crystal; space group; case; method; energy relative to the unstrained cell [meV/atom]; mean in-plane stress, positive in tension [GPa]
Zr5TaSi4; P4/m; +1.2% biaxial strain in the (001) plane; PET-OMAD-S (machine-learned potential); 3.528; 2.641